At the PBEsol level, randomly placed Si atoms on Ti sites in TiC (titanium monocarbide) (No. 225) (2.9 defects per 100 lattice sites, i.e. 6% of the Ti sublattice) shows a ρ_calc of 4.96 g/cm3 and a volume change relative to the perfect crystal with the same number of lattice sites (uncertainty at least 0.5 percentage points) of -0.8 %.
According to r²SCAN, an O atom (bonded to 1 In, 1 Ga and 1 Zn; 3.05 Å from the defect) at interstitial H (charge -1; as H on metal; nearest metals In at 1.8 Å, In at 1.9 Å, In at 2.6 Å, Zn at 3.2 Å and In at 3.6 Å) in non-crystalline InGaZnO4 formed by cooling at 270 kelvin per picosecond (remark: such values missed their lab check; a learned potential made the glass; usually not the lowest form at this charge) has a NQCC C_Q for ¹⁷O of 4.63 MHz and an EFG tensor asymmetry of 0.85.
According to HSE06, a substitutional P impurity at the Al site (P_Al) in AlN (aluminium nitride) (charge -1, spin 1/2, about Cs symmetry, nucleus: Al with 4 N at 1.82 to 1.91 Å, 3.5 Å from the atom with the most spin, mean of 2 alike) (remark: this charge is never the stable one; the isotropic part lacks core polarization) has a principal ²⁷Al hyperfine coupling of smallest magnitude of -6.30 MHz, an aluminum-27 A-tensor principal value ranked second by magnitude of -6.97 MHz and a ²⁷Al principal hyperfine constant A_ii (largest in magnitude) of -7.90 MHz.
According to ωB97M-V//PBE0-D3(BJ), gaseous Ni(mmp)2 (mmp: 1-methoxy-2-methyl-2-propoxo) has a ground-state spin multiplicity (2S+1) of 3.
According to r2SCAN+rVV10//rev-vdW-DF2, CHC(O)CHC(a) → CCHCO(a) + CH(a) on the molybdenum (110) surface (remark: the same calculation in rev-vdW-DF2 missed its lab check) has a reaction barrier measured from the adsorbed reactant of 0.67 eV.
According to r2SCAN molecular dynamics, the recoil ejection of SiF from the surface of Si(100)-(2×1), with one F on each dimer atom (kick along the outward normal to the group SiF as a whole, which has 3 Si-Si bonds to the surface and whose Si lies 1.51 Å below the highest atom, 1.18 nm² cell at 0 K) (remark: this method missed its lab check on differences between elements' cohesive energies; the threshold for a recoil of one of its atoms alone could be quite different) has a minimum recoil kinetic energy needed to escape the surface of 8.19 eV and an E_th(recoil)/E_removal(frozen atoms) of 1.31.
At the ωB97M-V//ωB97X-D3(BJ) level, the gas-phase dissociation Zn(CF3)2⁺ → Zn(CF3) + CF3⁺ (remark: not checked against measurements) shows an energy change on dissociation at 0 K of 1.65 eV.
At the scalar-relativistic r2SCAN level, an isolated neutral Zr–Te atom pair (lowest state found, E(AB) − E(A) − E(B)) (remark: not checked against measurements) shows a V(r = 0.8 Å) of 610.0 eV, a V(r = 0.9 Å) of 383.3 eV and a V(r = 1 Å) of 251.9 eV.
According to RPBE//rev-vdW-DF2, the formation of 2 H* from surface-bound H2 on the (111) facet of Rh with CH2CHCH2 already adsorbed at an areal density of 3.0 nm⁻² (periodic surface cell of 1.01 square nanometres) has a reverse activation energy relative to the separately adsorbed products of 0.78 eV, an E_TS − E(gas-phase reactant) of 0.15 eV and a ΔE_TS relative to the clean surface (gas-phase reference for both) of 0.34 eV.
According to r2SCAN molecular dynamics, one impact of a neutral 25 eV He atom on bare W(100) (incident along the normal, on a line that passes 1.36 Å from W at the top and 1.23 Å from W 1.5 Å below the top, slab at 0 K, depths below the host's highest atom, negative above it) (remark: one trajectory, not a mean) has an E_kin,slab(t = 67.2 fs) of 0.77 eV and an E_kin,slab(t = 108.6 fs) of 1.63 eV.
According to RPBE at r2SCAN's lattice, H in an interstitial position neighboring a substitutional Ge impurity at the Si site (H_i–Ge_Si) in β-trisilicon tetranitride (defect charge +1, C1 point symmetry) has a length of the defect's H-N bond of 1.082 Å and a H...N separation between the hydrogen of the defect and the closest acceptor it points towards of 1.617 Å.
At the HSE06 ΔSCF level, an O atom (bonded to 2 Si at 1.71 to 1.73 Å and 1 Ga at 2.22 Å; 1.4 Å into the amorphous SiO2 from the interface at the metal face (0001) of Al0.25Ga0.75N) in a stack of SiO2/Al0.25Ga0.75N (polar faces) (remark: atoms' shifts narrowly missed their lab check; one small model of the interface) shows an O 1s XPS peak shift towards higher binding energy from the average position inside the amorphous SiO2 of 0.38 eV.